Calculated properties

| Compound | Symmetry | System | Functional | Surface energy per unit area [J/m2] |
|---|---|---|---|---|
| Fe7Ga5Al19 | R3 | (10-11) surface, no spin | DFT-r2SCAN | 1.5 |
| Ag6Mg9Sb8(210) | F-43m, cubic | - | DFT-r2SCAN | 0.6 |